PBEsol run on Pb2 S1 Se1 (space group R-3m) finished: a = 4.244 Å, unit cell dimension c = 20.79 Å, mass density = 8.070 g/cc, mean NN distance = 2.982 Å
PBEsol run on Cd2Hg3Se2Te3 (space group Imm2) finished: a = 4.509 Å, unit-cell edge length b = 4.509 Å, unit cell dimension c = 31.55 Å, mass density = 7.080 g/cc, mean NN distance = 2.726 Å, minimum first-shell distance around Se = 2.666 Å
r²SCAN+D3(BJ) run on Mo3 Nb1 S8 (space group Pmm2), [001] axis strained uniaxially by +4.5% finished: a = 3.182 Å, unit-cell edge length b = 12.10 Å, unit cell dimension c = 5.822 Å, mass density = 4.722 g/cc, mean NN distance = 2.415 Å, minimum first-shell distance around Nb = 2.435 Å
PBE+D3(BJ) run on Mo1 S8 W3 (space group P-6m2), [1-100] axis strained uniaxially by -0.5% finished: a = 3.142 Å, unit cell dimension c = 24.27 Å, mass density = 7.212 g/cc, mean NN distance = 2.402 Å, minimum first-shell distance around S = 2.396 Å, longest S bond length in the first coordination shell = 2.407 Å
PBE+U run on B1 Li1 O4 V1 (space group Pnma) finished: a = 9.121 Å, unit-cell edge length b = 3.111 Å, unit cell dimension c = 9.399 Å
PBEsol run on MnFePd3Ni3 (space group P-4m2), -2% biaxial strain in the (001) plane finished: a = 3.605 Å, unit cell dimension c = 7.571 Å, mass density = 10.23 g/cc, mean NN distance = 2.537 Å, minimum first-shell distance around Pd = 2.547 Å, longest Pd bond length in the first coordination shell = 2.706 Å
PBE+D3(BJ) run on S3 Se5 W4 (space group Cm) finished: a = 25.74 Å, unit-cell edge length b = 3.233 Å, unit cell dimension c = 5.592 Å, mass density = 8.951 g/cc, mean NN distance = 2.459 Å, β angle of the conventional unit cell = 102.2 degrees
PBEsol run on Hf1 N2 Zr1 (space group P-6m2) finished: a = 3.142 Å, unit cell dimension c = 5.412 Å, mass density = 10.69 g/cc, mean NN distance = 2.256 Å, minimum first-shell distance around Hf = 2.250 Å, longest Hf bond length in the first coordination shell = 2.250 Å